SiH(CH3)2/Mo(110) by rev-vdW-DF2 → shortest Si-Mo distance (adsorbate Si, surface Mo) 2.58 Å, shortest H-Mo distance (adsorbate H, surface Mo) 1.90 Å, shortest C-Mo distance (adsorbate C, surface Mo) 2.68 Å, longest C-Si bond length in the adsorbate 1.92 Å, Si-H bond length of the adsorbed species 1.66 Å